Calculated properties

When rhombohedral Li5HF4 (R-3m) is calculated with r²SCAN + SOC, the valence-band spin splitting is 0.00 meV, the valence-band spin-splitting constant is 0.00 eV Å, the spin-orbit-induced spin splitting in the conduction band is 0.00 meV and the k-linear conduction-band spin-splitting coefficient is 0.00 eV Å. We ran r²SCAN+U on tetragonal W2AcCsO7 (P4/mmm) and found that its number of electrons in occupied 5p states per Cs atom is 6.0, its centroid of the occupied Cs 5p PDOS (E_VBM = 0) is -8.99 eV, its number of electrons in occupied 6d states per Ac atom is 1.0, its centroid of the occupied Ac 6d PDOS (E_VBM = 0) is -4.98 eV, its number of electrons in occupied 5f states per Ac atom is 0.4 and its centroid of the occupied Ac 5f PDOS (E_VBM = 0) is -4.55 eV. When C9H10BF4NO2 (P-1) is calculated with HSE06, the computed VBM–CBM gap is 3.65 eV. When Ca3Sc2TaN6 (C2/m) is calculated with r²SCAN, the C46 is 8.8 GPa. We ran r²SCAN shifted to the HSE06 gap on KAlPH (P63mc) and found that its long-wavelength refractive index is 2.21, its high-frequency dielectric constant is 4.89, its 589 nm refractive index is 2.33, its Δn (long-wavelength limit) is 0.231, its birefringence at a wavelength of 589 nm is 0.290 and its constringence is 13. When MnPt6Al5 (C2/m) is calculated with r²SCAN, the Drude plasma frequency is 4.60 eV, the √⟨v_F²⟩ is 6.67 ×10⁵ m/s, the product of resistivity and mean free path is 16.9 ×10⁻¹⁶ Ω m², the smallest principal plasma frequency is 3.27 eV, the highest plasma frequency ωp in any direction is 5.53 eV and the ρ × λ (best axis) is 12.5 ×10⁻¹⁶ Ω m². When monoclinic NiY2GeO6 (P2_1/c) is calculated with r²SCAN+U, the number of electrons in occupied 4p states per Ge atom is 0.9, the centroid of the occupied Ge 4p PDOS (E_VBM = 0) is -4.75 eV, the number of electrons in occupied 2p states per O atom is 5.0 and the centroid of the occupied O 2p PDOS (E_VBM = 0) is -2.51 eV. When orthorhombic Ga7Cu5Ca (Imm2) is calculated with r²SCAN, the N(EF) is 0.27 per eV per atom.